reduced-density amorphous InGaZnO₄ (ρ = 5.53 g cm⁻³), O atom (neighbours Zn at 1.90 Å (which has 4 O), Ga at 1.96 Å (6 O), In at 2.09 Å (6 O)), defect-free, quenched sample 7, 1 eV broadening, energy scale calibrated to ZnO's measured peak by r2SCAN with half a core hole (remark: such values missed their lab check; a learned potential made the glass) => X-ray absorption onset E_onset at the O K edge (0.25 Mb criterion) 531.17 eV, spectral centroid Ec of the oxygen K-edge absorption in the range 528 to 548 eV 538.95 eV, energy of the 1st of 4 peaks in the oxygen K-edge X-ray absorption spectrum 533.8 eV, position of the 2nd of 4 oxygen K-edge absorption peaks 536.7 eV, O K-edge absorption peak energy (3rd of 4 peaks) 541.1 eV, O K-edge XAS peak position (4th of 4 peaks) 545.7 eV
hydroxylated monoclinic HfO₂(-111) with 2.3 terminal and 2.3 bridging OH/nm², reaction CoCp(CO)2 → Co(C5H5)(CO)* + CO (neutral ligand's displacement), 1.31 nm² cell by r2SCAN+rVV10 (remark: not checked against measurements; a spin crossing wasn't calculated; the barrier may be largely the molecule's release from another site) => overall activation energy, largest rise from any state to a later one, with desorption included 1.77 eV
the aqueous cleavage of the Ge-H bond of GeH2(SiH3)-H (a cluster model of SiGe) by OH⁻ with N(CH3)4⁺, 3 further explicit waters, etchant at 1 mol/L, its parts already together, direct path with no adduct by r2SCAN-D4/SMD//B3LYP-D4 (remark: this method missed its lab check; the change with temperature is unreliable; rough, as its top isn't a saddle; ωB97M-V's barriers for Ge and SiGe are far above those from measured etch rates) => log10(k_Eyring/s⁻¹) per bond at 80 °C with 1 mol/L pre-associated etchant -6.4
amorphous In-Ga-Zn-O (In:Ga:Zn = 2:1:1), In atom (neighbours O at 2.09, 2.13, 2.15, 2.19 and 2.22 Å; H at 1.83 Å; nearest metal Zn at 2.85 Å; 1.83 Å from the defect) at interstitial H (charge -1; as H on metal; nearest metals In at 1.8 Å, In at 1.9 Å, Zn at 2.7 Å, Zn at 3.0 Å and In at 3.2 Å) by r²SCAN (remark: not checked against measurements; a learned potential made the glass; usually not the lowest form at this charge; without the cell's charged background, about 0.2 eV higher per unit of positive charge; with the core hole its sign may differ) => In 1s binding energy shift in the initial-state approximation, relative to the In mean in the pristine film -0.44 eV, initial-state ΔBE(In 1s) vs. the same atom without the defect 0.19 eV